nitrogen substituting for oxygen in amorphous indium zinc oxide with In:Zn = 1:1, at an O site originally bonded to Zn at 1.96 Å, In at 2.09 Å, In at 2.14 Å, Zn at 2.22 Å, Fermi level at the conduction band minimum, against ½N2 and ½O2
functional: HSE06
remark: a learned potential made the glass; not checked against measurements, and a related check on crystals missed; one site in one model
E^f (q = -1): 4.39 eV

PF₂O* on Co(0001)
functional: optB88-vdW//rev-vdW-DF2
remark: the same calculation in rev-vdW-DF2 missed its lab check
E_form using H₂O, PH₃, HF and H₂ gases as references: -2.93 eV

atomic C adsorbed on Ru(0001) precovered with 3.9 CO per nm², 1.02 nm² cell
functional: rev-vdW-DF2
remark: this method missed its lab check on clean surfaces
ΔE_f [CH₄(g)/H₂(g) reference]: 1.24 eV
ΔΔE_ads vs. clean surface (positive = weaker binding): 0.14 eV

N on O's site in amorphous Ga-Zn oxide (Ga:Zn = 5:1), at an O site originally bonded to Ga at 1.84 Å, Ga at 1.92 Å, Ga at 1.96 Å, Fermi level at the conduction band minimum, against ½N2 and ½O2
functional: HSE06 (relaxed in HSE06)
remark: a learned potential made the glass; not checked against measurements, and a related check on crystals missed; one site in one model
E^f (q = +1): 6.60 eV
E^f (q = 0): 4.71 eV
E^f (q = -1): 3.38 eV

Mo(NH3)Cl4 adsorbed on Mo/N-terminated β-Mo2N(001)
functional: RPBE//rev-vdW-DF2
remark: the same calculation in rev-vdW-DF2 missed its lab check
energy of formation from Mo(s), HCl(g), NH₃(g) and H₂(g): -5.17 eV

Ti(CH3)Cl2 adsorbed on Si-terminated C54-TiSi2(111)
functional: r2SCAN+rVV10//rev-vdW-DF2
remark: the same calculation in rev-vdW-DF2 missed its lab check; a pose that displaces a surface atom is lower
energy of formation from Ti(s), CH₄(g), HCl(g) and H₂(g): -2.91 eV

F on O's site in amorphous InGaZnO4, at an O site originally bonded to Zn at 1.91 Å, In at 2.16 Å, In at 2.16 Å, In at 2.29 Å, Fermi level at the conduction band minimum, against ½F2 and ½O2
functional: r2SCAN
remark: a learned potential made the glass; not checked against measurements; one site in one model
E^f (q = +1): -0.92 eV

Ir(CH₂CHCH)* on Ir(211)
functional: r2SCAN+rVV10//rev-vdW-DF2
remark: the same calculation in rev-vdW-DF2 missed its lab check
ΔE_f (vs. Ir(s), CH₄(g), H₂(g)): 2.10 eV

a-In-Ga-Zn-O (In:Ga:Zn = 1:1:4) containing an H_i defect, mean over 5 sites with 1 In + 2 Zn around the hydroxyl's O, Fermi level at the conduction band minimum, against ½H2
functional: HSE06
remark: a learned potential made the glass; not checked against measurements
E^f (q = +1): -0.59 eV

C2H5 adsorbed on Al-terminated θ-CuAl2(001) precovered with 10.9 O per nm², 1.46 nm² cell
functional: optB88-vdW//rev-vdW-DF2
remark: the same calculation in rev-vdW-DF2 missed its lab check on clean surfaces; the surface itself rearranges; an adsorbed state may be short-lived; the layer has a lower arrangement that the search missed; may include a further rebuilding of the surface
ΔE_f [CH₄(g)/H₂(g) reference]: 0.30 eV
ΔΔE_ads vs. clean surface (positive = weaker binding): -0.48 eV

interstitial O in amorphous In-Ga-Zn oxide (In:Ga:Zn = 5:1:6), at a site where it rests at charge 0 as a peroxide ion, with O bonded to Ga at 1.88 Å, Zn at 1.98 Å, and O bonded to Zn at 1.98 Å, Zn at 2.01 Å, Fermi level at the conduction band minimum, against ½O2
functional: HSE06
remark: a learned potential made the glass; not checked against measurements, and a related check on crystals missed; one site in one model
E^f (q = 0): 0.62 eV

F on O's site in amorphous In-Ga oxide (In:Ga = 1:5), mean over sites, Fermi level at the conduction band minimum, against ½F2 and ½O2
functional: HSE06
remark: a learned potential made the glass; not checked against measurements
E^f (q = +1): -0.11 eV